Calculated properties

1. Co3IrGa4 (space group I4/mmm): DFT-r2SCAN mean Bader atomic volume of cobalt 11.9 Å^3, mean Bader atomic volume of iridium 18.8 Å^3, mean Bader atomic volume of gallium 11.1 Å^3
2. RbKSeS (space group P3m1, #156): r2SCAN+rVV10 me* 0.40 m₀
3. Zr2RuPtBi2 (space group I-42d, #122): DFT-r2SCAN calculated bandgap energy 0.88 eV
4. Hg2PuF8 (space group C2, #5): DFT-r2SCAN a-axis electron effective mass 23 m₀, electron mass parallel to the b-axis 28 m₀, electron effective mass perpendicular to the ab plane 31 m₀
5. CaNi2Al4 (space group Pnma, #62): DFT-r2SCAN real permittivity ε′ at 633 nm -8.4, ε2 at 633 nm 11
6. Y3Si2S8At (space group C2/c): DFT-r2SCAN Vzz at the Si nucleus -1.10 ×10²¹ V/m², (Vxx − Vyy)/Vzz at the Si site 0.29, Vzz at the At nucleus -55.8 ×10²¹ V/m², (Vxx − Vyy)/Vzz at the At site 0.19
7. CsBiSe2 (space group R-3m): DFT-HSE06 calculated bandgap energy 1.66 eV
8. SrPd4Cu2Ga (space group R-3m, #166): DFT-r2SCAN plasma energy 4.07 eV, r.m.s. Fermi speed 6.32 ×10⁵ m/s, ρλ 19.7 ×10⁻¹⁶ Ω m², smallest intraband plasma frequency 3.03 eV, maximum plasma frequency 4.50 eV, ρλ along the most favorable axis 16.7 ×10⁻¹⁶ Ω m²